DFT results

## SrCo2F6 (P-31m, trigonal)
r²SCAN+U results
bulk over shear modulus: 2.93
longitudinal sound speed: 5.17 km/s
transverse sound speed: 2.50 km/s
mean sound speed: 2.81 km/s
Debye temperature: 345 K
minimum lattice thermal conductivity: 0.96 W/(m K)

## Cu2Au6Sn (C2/m)
DFT (r2SCAN) results
remark: metallic, and in good metals electrons carry most of the heat
bulk over shear modulus: 6.89
longitudinal sound speed: 2.89 km/s
transverse sound speed: 1.01 km/s
mean sound speed: 1.15 km/s
Debye temperature: 133 K
minimum lattice thermal conductivity: 0.41 W/(m K)

## AgInCr4S8 (F-43m, cubic)
DFT (r2SCAN) results
bulk over shear modulus: 2.53
longitudinal sound speed: 5.64 km/s
transverse sound speed: 2.87 km/s
mean sound speed: 3.21 km/s
Debye temperature: 357 K
minimum lattice thermal conductivity: 0.88 W/(m K)

## La2FeSi3 (Fmmm, orthorhombic)
DFT (r2SCAN) results
remark: metallic, and in good metals electrons carry most of the heat
bulk over shear modulus: 1.36
longitudinal sound speed: 5.75 km/s
transverse sound speed: 3.50 km/s
mean sound speed: 3.87 km/s
Debye temperature: 412 K
minimum lattice thermal conductivity: 0.91 W/(m K)

## Ba3Al3N5 (P-1)
DFT (r2SCAN) results
bulk over shear modulus: 2.19
longitudinal sound speed: 5.59 km/s
transverse sound speed: 2.98 km/s
mean sound speed: 3.33 km/s
Debye temperature: 391 K
minimum lattice thermal conductivity: 1.0 W/(m K)

## C32H22Cd2N6O14 (P-1, triclinic)
r²SCAN+rVV10 results
bulk over shear modulus: 2.29
longitudinal sound speed: 3.65 km/s
transverse sound speed: 1.91 km/s
mean sound speed: 2.14 km/s
Debye temperature: 290 K
minimum lattice thermal conductivity: 0.86 W/(m K)

## Sr3Ag2Bi4 (C2/m, monoclinic)
r²SCAN+rVV10 results
remark: metallic, and in good metals electrons carry most of the heat
bulk over shear modulus: 3.67
longitudinal sound speed: 2.69 km/s
transverse sound speed: 1.20 km/s
mean sound speed: 1.36 km/s
Debye temperature: 129 K
minimum lattice thermal conductivity: 0.29 W/(m K)

## WMo2MnB4 (Amm2, orthorhombic)
DFT (r2SCAN) results
remark: metallic, and in good metals electrons carry most of the heat
bulk over shear modulus: 1.51
longitudinal sound speed: 7.47 km/s
transverse sound speed: 4.43 km/s
mean sound speed: 4.90 km/s
Debye temperature: 678 K
minimum lattice thermal conductivity: 2.0 W/(m K)

## PrIrIn5 (P4/mmm)
DFT (r2SCAN) results
remark: metallic, and in good metals electrons carry most of the heat
bulk over shear modulus: 1.83
longitudinal sound speed: 3.90 km/s
transverse sound speed: 2.19 km/s
mean sound speed: 2.44 km/s
Debye temperature: 252 K
minimum lattice thermal conductivity: 0.56 W/(m K)

## Cs4HfSe4 (I-42m, tetragonal)
r²SCAN+rVV10 results
bulk over shear modulus: 3.52
longitudinal sound speed: 2.32 km/s
transverse sound speed: 1.05 km/s
mean sound speed: 1.19 km/s
Debye temperature: 102 K
minimum lattice thermal conductivity: 0.20 W/(m K)

## Y2Au2Al3 (C2/m, monoclinic)
DFT (r2SCAN) results
remark: metallic, and in good metals electrons carry most of the heat
bulk over shear modulus: 1.80
longitudinal sound speed: 4.80 km/s
transverse sound speed: 2.71 km/s
mean sound speed: 3.02 km/s
Debye temperature: 330 K
minimum lattice thermal conductivity: 0.77 W/(m K)

## Sr2ZnO3 (C2/c, monoclinic)
DFT (r2SCAN) results
bulk over shear modulus: 1.97
longitudinal sound speed: 5.36 km/s
transverse sound speed: 2.95 km/s
mean sound speed: 3.29 km/s
Debye temperature: 396 K
minimum lattice thermal conductivity: 1.0 W/(m K)

## Ca3Cu2Sn4 (C2/m, monoclinic)
DFT (r2SCAN) results
remark: metallic, and in good metals electrons carry most of the heat
bulk over shear modulus: 1.98
longitudinal sound speed: 4.04 km/s
transverse sound speed: 2.22 km/s
mean sound speed: 2.47 km/s
Debye temperature: 254 K
minimum lattice thermal conductivity: 0.56 W/(m K)

## Hf3Te4S2 (P3m1)
r²SCAN+rVV10 results
remark: metallic, and in good metals electrons carry most of the heat
bulk over shear modulus: 1.41
longitudinal sound speed: 2.86 km/s
transverse sound speed: 1.73 km/s
mean sound speed: 1.91 km/s
Debye temperature: 187 K
minimum lattice thermal conductivity: 0.38 W/(m K)

## Ca3Pd4P4 (Immm)
DFT (r2SCAN) results
remark: metallic, and in good metals electrons carry most of the heat
bulk over shear modulus: 2.39
longitudinal sound speed: 5.37 km/s
transverse sound speed: 2.78 km/s
mean sound speed: 3.12 km/s
Debye temperature: 352 K
minimum lattice thermal conductivity: 0.88 W/(m K)

## Rb4HgAs2 (R-3m, rhombohedral)
r²SCAN+rVV10 results
bulk over shear modulus: 2.30
longitudinal sound speed: 2.51 km/s
transverse sound speed: 1.32 km/s
mean sound speed: 1.47 km/s
Debye temperature: 126 K
minimum lattice thermal conductivity: 0.24 W/(m K)

## parageorgbokiite (Cu5O2(SeO3)2Cl2)
DFT (r2SCAN) results
bulk over shear modulus: 1.74
longitudinal sound speed: 3.80 km/s
transverse sound speed: 2.17 km/s
mean sound speed: 2.41 km/s
Debye temperature: 296 K
minimum lattice thermal conductivity: 0.77 W/(m K)

## Ca2ZnAs2 (Ibam, orthorhombic)
DFT (r2SCAN) results
bulk over shear modulus: 1.98
longitudinal sound speed: 4.75 km/s
transverse sound speed: 2.61 km/s
mean sound speed: 2.91 km/s
Debye temperature: 302 K
minimum lattice thermal conductivity: 0.67 W/(m K)

## ScMg2Pt9 (P4/mmm)
DFT (r2SCAN) results
remark: metallic, and in good metals electrons carry most of the heat
bulk over shear modulus: 2.32
longitudinal sound speed: 4.45 km/s
transverse sound speed: 2.33 km/s
mean sound speed: 2.61 km/s
Debye temperature: 312 K
minimum lattice thermal conductivity: 0.82 W/(m K)

## YAgS2 (Pnma, orthorhombic)
DFT (r2SCAN) results
bulk over shear modulus: 2.38
longitudinal sound speed: 4.46 km/s
transverse sound speed: 2.32 km/s
mean sound speed: 2.59 km/s
Debye temperature: 272 K
minimum lattice thermal conductivity: 0.63 W/(m K)

## YNi4P3 (P4/mmm, tetragonal)
DFT (r2SCAN) results
remark: metallic, and in good metals electrons carry most of the heat
bulk over shear modulus: 2.08
longitudinal sound speed: 6.44 km/s
transverse sound speed: 3.49 km/s
mean sound speed: 3.89 km/s
Debye temperature: 492 K
minimum lattice thermal conductivity: 1.3 W/(m K)

## Mg3Pd2Ga4 (C2/m, monoclinic)
DFT (r2SCAN) results
remark: metallic, and in good metals electrons carry most of the heat
bulk over shear modulus: 2.36
longitudinal sound speed: 4.75 km/s
transverse sound speed: 2.47 km/s
mean sound speed: 2.77 km/s
Debye temperature: 321 K
minimum lattice thermal conductivity: 0.82 W/(m K)

## Na14LiBa14N6 (Fm-3m)
DFT (r2SCAN) results
remark: metallic, and in good metals electrons carry most of the heat
bulk over shear modulus: 1.80
longitudinal sound speed: 2.18 km/s
transverse sound speed: 1.23 km/s
mean sound speed: 1.37 km/s
Debye temperature: 118 K
minimum lattice thermal conductivity: 0.22 W/(m K)

## C6H2N2S2 (P-1, triclinic)
r²SCAN+rVV10 results
bulk over shear modulus: 2.11
longitudinal sound speed: 3.73 km/s
transverse sound speed: 2.01 km/s
mean sound speed: 2.24 km/s
Debye temperature: 281 K
minimum lattice thermal conductivity: 0.77 W/(m K)